| Formula | Case | Method | Remark | Result |
|---|---|---|---|---|
| Cu at the Σ5 (001) twist GB in bcc Mo | one solute atom per 0.99 nm² | r2SCAN meta-GGA | only its sign was checked against measurements | Rice-Wang change in work of separation per solute atom, solute left in its as-cleaved position (negative if embrittling) -0.45 eV; change in work of separation per unit area (solute left in its as-cleaved position) -0.07 J m-2 |
| Ti_Ru at the Σ3 (112)[1-10] STGB in CsCl-type RuAl | one solute atom per 0.87 nm² | r2SCAN meta-GGA | not checked against measurements; the host has moments that may be an artifact | Δ(2γ_int) per solute atom in the Rice-Wang model, solute at its most stable site on either fracture surface (negative = embrittling) -1.39 eV; change in ideal work of separation per area, solute in its most stable free-surface site on either side -0.26 J m-2; solute segregation energy to the free surface of RuAl, substitutional bulk reference, most favourable site on either fracture surface (negative favours segregation) -2.21 eV |
| Cl solute at a Σ17 [001](410) symmetric tilt GB in fcc Cu | one solute atom per 0.79 nm² | DFT (PBEsol) | only its sign in r2SCAN was checked against measurements | Rice-Wang change in work of separation per solute atom, solute left in its as-cleaved position (negative if embrittling) -2.73 eV |
| Ag at the Cu(111)/Ta-terminated rock-salt TaN(111) coincidence interface | one solute atom per 0.72 nm², matched at 13:9 surface cells, rotated by 13.9°, TaN strained by -2.3% and -2.3% | r2SCAN meta-GGA | this method missed its lab check; an idealized interface, with no sites tried inside the TaN; the partner has distorted; the conductor would break within itself first | Rice-Wang ΔW_sep per solute, solute retained on the cleaved Cu surface (< 0 embrittling) -0.45 eV; change in the Griffith work of interfacial separation due to the solute (solute on the Cu fracture surface) -0.10 J m-2 |
| As substituting for Si at the coincidence interface of C54 TiSi2(001) with bcc Ta(110) | one solute atom per 1.18 nm², matched at 6:15 surface cells, rotated by 10.7°, Ta strained by 1.6% and 0.2%, with a the shortest axis and c the longest | DFT (PBEsol) | the same calculation in r2SCAN missed its lab check; an idealized interface, with no sites tried inside the Ta; the conductor would break within itself first | Rice-Wang ΔW_sep per solute, solute retained on the cleaved Ta surface (< 0 embrittling) -0.28 eV |
| MnP-type NiSi with Mg substituted on Ni sites at the (110) twin boundary | one solute atom per 0.68 nm² | RPBE | not checked against measurements; the fracture surfaces are metastable | Rice-Wang change in work of separation per solute atom, solute left in its as-cleaved position (negative if embrittling) -1.77 eV |
| F at the coincidence-site interface joining Ir(111) to TiN(001) | one solute atom per 1.02 nm², matched at 16:11 surface cells, rotated by 4.3°, TiN strained by 3.6% and 0.3% | RPBE | the same calculation in r2SCAN missed its lab check; an idealized interface, with no sites tried inside the TiN | Rice-Wang ΔW_sep per solute, solute retained on the cleaved Ir surface (< 0 embrittling) -1.77 eV |
| As substituting for Si at the coherent interface of C54 TiSi2(001) with O-terminated α-quartz SiO2(0001) | one solute atom per 0.59 nm², matched at 1:1 surface cells, rotated by 0.1°, SiO2 strained by -2.9% and -3.4%, with a the shortest axis and c the longest | RPBE | the same calculation in r2SCAN missed its lab check; an idealized interface, with no sites tried inside the SiO2; the conductor would break within itself first; the fracture surfaces are metastable; the bare oxygen-rich face may have a lower form | Rice-Wang change in cleavage work per impurity atom (negative when embrittling), impurity left on the TiSi2 side of the cleaved interface -0.59 eV |
| Si at the Σ9 (114)[1-10] symmetric tilt grain boundary in fcc Rh | one solute atom per 1.23 nm² | DFT (PBEsol) | only its sign in r2SCAN was checked against measurements; the fracture surfaces are metastable | Δ(2γ_int) per solute atom in the Rice-Wang model, solute at its most stable site on either fracture surface (negative = embrittling) -0.51 eV |
| Zn segregant at the N-terminated Cu(111)/TiN(111) coincidence interface | one solute atom per 0.66 nm², matched at 4:3 surface cells, rotated by 30°, TiN strained by -2.4% and -2.4% | DFT (PBEsol) | the same calculation in r2SCAN missed its lab check; an idealized interface, with no sites tried inside the TiN | Rice-Wang ΔW_sep per solute, solute retained on the cleaved Cu surface (< 0 embrittling) -0.24 eV |
| Ti_Ni at the Σ3 (111)[1-10] STGB in CsCl-type NiAl | one solute atom per 0.57 nm² | RPBE | not checked against measurements | Δ(2γ_int) per solute atom in the Rice-Wang model, solute at its most stable site on either fracture surface (negative = embrittling) -0.55 eV |
| S-doped Ag Σ5 (210)[001] symmetric tilt grain boundary (fcc) | one solute atom per 0.75 nm² | r2SCAN meta-GGA | only its sign was checked against measurements | Rice-Wang change in work of separation per solute atom, solute left in its as-cleaved position (negative if embrittling) -0.67 eV; change in work of separation per unit area (solute left in its as-cleaved position) -0.14 J m-2 |